Computed values

r²SCAN gives CaAg₂ (#74) a resistivity times mean free path along worst axis of 20.5 ×10⁻¹⁶ Ω m². r2SCAN shifted to the HSE06 gap with spin–orbit coupling predicts that YBi₂O₄At (#123) has a refractive index at long wavelengths of 2.83, an electronic permittivity of 8.02, a refractive index at 589 nm of 2.82, a birefringence at long wavelengths of 0.320, a birefringence at 589 nm of 0.054 and an onset of direct absorption at 1 per μm of 0.76 eV. r²SCAN gives Rh₆Ir₂Zn (#12) an interband ε2 (3 eV) of 17 and an interband ε2 (5 eV) of 5.0. r²SCAN gives Ce₆Mg₂₃Ge (#225) a wavelength (dip in reflectance) of 580 nm and a reflectance (dip in reflectance) of 58 %.